We ran PBEsol ΔSCF on r2SCAN+rVV10 geometries on an O atom (in Cl3MoO; bonded to Mo) of the adsorbed product of the step O-H* + MoOCl4 → O-MoOCl3* + HCl on hydroxylated α-Al2O3(0001), with 15.3 bridging OH per nm² (coverage 0.73 per nm²) (remark: its lab check passed, but had no case like this; the product may have lower forms; less sure, as electrons probably drifted into a level that the hole pulls down) and found that its binding energy E$_{b}$ of the oxygen 1s level with respect to the vacuum level of the surface without adsorbates (calibrated to one measured line) is 535.10 eV and its ΔE$_{B}$(O 1s) relative to the substrate line is 0.76 eV.
We ran transition-state theory on optB88-vdW//r2SCAN+rVV10 on the reaction MoO2Cl2 → MoO2Cl* + Cl* at a full inhibitor layer of ethanol (bound by EtOH → C2H5O* + ½ H2; 4.7 per nm²) on clean Cu(111) surface (surface cell area 1.48 nm², p = 10 Pa) (remark: not checked against measurements; with estimated vibrations) and found that its log10(k/s⁻¹) from the adsorbed state at 400 °C is 13.1.
We ran rev-vdW-DF2//r2SCAN+rVV10 on Si$_{2}$H$_{6}$ adsorbed on Cl-terminated Ge(100)-(2×1) with one Cl per dimer atom (non-dissociative adsorption, θ = 0.78 nm⁻²) (remark: not checked against measurements; at best metastable, as a reacted form is lower in r2SCAN+rVV10) and found that its E$_{ads}$ (negative for stable adsorption) is -0.21 eV.
When Si on Hf's site in HfO2 (P42/nmc) (with the pure elements as reservoirs) is calculated with rev-vdW-DF2 with HSE06 band edges (remark: not checked against measurements), the energy of defect formation with the Fermi level at the gap centre is 3.18 eV and the stable charge state q at midgap E$_{F}$ is 0.00 e.
When the reaction Hf(NMe2)4 → C8H23HfN4* + H* (by C-H scission; Hf(NMe2)4 = tetrakis(dimethylamido)hafnium) at a full inhibitor layer of butylphosphonic acid (bound by BuPO3H2 → PC4H10O3* + H*; 3.8 per nm²) on pristine C54-TiSi$_{2}$(001) (surface cell area 1.57 nm², p = 10 Pa) is calculated with transition-state theory on r2SCAN+rVV10 (remark: not checked against measurements; an unconfirmed saddle; the slab has a lower form; with estimated vibrations), the log10 of the attempt frequency for reaction from the adsorbed state in s⁻¹ at 250 °C is 8.1 and the log10(k/s⁻¹) from the adsorbed state at 250 °C is -5.6.
When the 3SSF (5,3) on (0001) in SiC (P6$_{3}$mc, No. 186) (4H polytype, stacking in Zhdanov notation, counted towards the silicon face) is calculated with HSE06 on r2SCAN geometries (remark: not checked against measurements), the planar fault energy is 7.5 mJ/m².
When As$_\text{O}$ in tetragonal PbTiO$_{3}$ (P4mm, No. 99) (site 1b, first coordination shell 1 × Ti, average site–Ti distance 1.76 Å) is calculated with DD-RSH-CAM (remark: a further charge may be stable; this method missed its lab check), the highest stable charge state is 5 e and the lowest value of q among the stable charge states is -1 e.
We ran ωB97M-V/SMD//B3LYP-D4 with no outer waters on the aqueous-phase ligand substitution [Al(C$_{2}$H$_{5}$NO$_{2}$)(OH)(H$_{2}$O)$_{4}$]²⁺ + C$_{2}$H$_{4}$NO$_{2}$⁻ → [Al(C$_{2}$H$_{4}$NO$_{2}$)$_{2}$(H$_{2}$O)$_{2}$]⁺ + 3 H$_{2}$O (ligand, in any protonation state: glycinate) (remark: this method missed its lab check; the method's mean absolute error on like measurements is 8.1 log units) and found that its base-10 logarithm of the binding constant K at 25 °C is 17.8 and its standard Gibbs free energy of reaction at 25 °C is -101.6 kJ mol⁻¹.
We ran r²SCAN on carbon substituting for silicon at the (211) twin boundary in C11b WSi$_{2}$ (replacing Si at the most compressed boundary site, coverage of one solute atom per 0.85 nm²) (remark: not checked against measurements) and found that its segregation energy relative to a substitutional site in bulk WSi$_{2}$ (negative = favorable segregation) is -1.85 eV.
We ran RPBE on rescaled PBEsol geometries on Rh(112) (Fm$\bar{3}$m, No. 225) (stepped surface with (111) terraces, unreconstructed) (remark: not checked against measurements) and found that its WF is 4.68 eV. Experiment gives Rh (fcc, Fm-3m) a work function of 4.8 eV (photoelectric).
When the reaction Ga-O + H2O → Ga-OH + H-O of one molecule with one Ga-O bond in vitreous Ga$_{2}$O$_{3}$ (at one Ga–O–Ga linkage of 103°, 1.79 Å breaking bond selected for a low-energy final state, target Ga bonded to 4 O, leaving O to 2 Ga) is calculated with r2SCAN+rVV10 (remark: barely checked against measurements; a learned potential made the glass; other bonds change too; probably about 0.2 eV too low, to judge by coupled cluster on molecules; the search is unsure in glasses with a metal; the attacked bond doesn't fully break), the transition-state energy relative to the gas-phase molecule and pristine glass is -0.40 eV.
We ran HSE on P21/c ZrO$_{2}$ with 6.25% of the cations replaced by Li, charge-balanced by O vacancies at 4.69% site concentration (σ = 0, single SQS configuration, Zr$_{30}$Li$_{2}$O$_{61}$) (remark: not checked against measurements) and found that its shortest axis of the pseudocubic unit cell is 5.153 Å, its intermediate-length cell edge in the pseudocubic setting is 5.169 Å and its largest pseudocubic lattice parameter is 5.317 Å.
We ran HSE06 on r2SCAN geometries on a Ga atom (bonded to 4 O; 3.50 Å from the defect) at interstitial H (charge -1; as H on metal; nearest metals Ga at 1.6 Å, In at 2.1 Å, In at 2.7 Å, Zn at 3.3 Å and In at 3.4 Å) in amorphous-phase InGaZnO$_{4}$ (remark: such values missed their lab check; a learned potential made the glass; usually not the lowest form at this charge) and found that its ⁷¹Ga quadrupolar coupling constant C_Q is 30.6 MHz.
We ran optB88-vdW on rev-vdW-DF2 geometries on an ordered monolayer of the thiol C7H8S (R-SH → RS* + ½ H2, R = benzyl) on bare W(110) (3.54 molecules per nm², 1 per cell) (remark: not checked against measurements; noisy by about 0.05 eV) and found that its Φ$_{bare}$ is 5.06 eV.
When CO adsorbed on hydroxylated wurtzite ZnO(10-10), with 3.0 terminal OH, 3.0 bridging OH and 3.0 H2O per nm² (coverage 0.75 per nm², reacted: CHO2 (with OH from the surface, on Zn)) is calculated with ωB97M-V//r2SCAN+rVV10 (remark: not checked against measurements; other products may be lower), the energy change on reactive adsorption of the gas-phase molecule (negative if exothermic) is 0.01 eV.
We ran transition-state theory on rev-vdW-DF2//r2SCAN+rVV10 on the etch step (*Ge)(*Si)(*SiH)SiH + HCl(g) → (*Ge)(*SiH)SiHCl + *SiH (HCl breaking the Si-Si back bond; Ge in place of one of the site's Si neighbours) on dimer-reconstructed Si(100)-(2×1) surface with each dimer atom capped by one H (A = 1.18 nm² per surface cell) (remark: r2SCAN+rVV10 missed its lab check on barriers; a higher saddle may lie on the way; other bonds change too) and found that its log10 of the rate per vacant site in s⁻¹ for barrier crossing from the gas phase, 1 Torr and 25 °C is -17.6, its log10 of the rate per vacant site in s⁻¹ for barrier crossing from the gas phase, 1 Torr and 250 °C is -8.6, its log10 of the rate per vacant site in s⁻¹ for barrier crossing from the gas phase, 1 Torr and 600 °C is -3.7, its log10(k/s⁻¹) from the adsorbed state at 25 °C is -10.9 and its log10(k/s⁻¹) from the adsorbed state at 250 °C is -1.0.